Computed values

AgBr4 (C2/m) / SCAN+rVV10 (remark: doubtful: it includes the strain energy of another functional's geometry) / energy of formation -0.33 eV per atom
Sr2AuSn (Amm2, no. 38) / rev-vdW-DF2 (remark: doubtful: it relaxed to a cell whose proportions differ from the given one's by over 8%) / energy of formation -0.68 eV per atom